{"formula": "NiCuSn2", "sg": "P-3m1", "case": "(10-10) surface, 13.9 Å film", "xc": "DFT (PBEsol)", "density of electronic states g(E) within roughly 0.2 eV on either side of the Fermi level [states/eV per atom]": 0.484}
{"formula": "Ti3WCo2", "sg": "#123", "xc": "DFT (PBEsol)", "E_f [eV per atom]": -0.27}